Computed values

According to RPBE//r2SCAN+rVV10, the reaction Al(Me2amd)3* + 3 H* (on O) → Al vacancy holding 3 H + Al(Me2amd)3(g) (Me2amd = N,N'-dimethylacetamidinate) at a top Al atom (originally bonded to 3 O) on bare (0001) surface of α-Al$_2$O$_3$ (1.37 nm² supercell) (remark: not checked against measurements; a state may be metastable) has an E$_{des}$ of the etch product of 0.40 eV.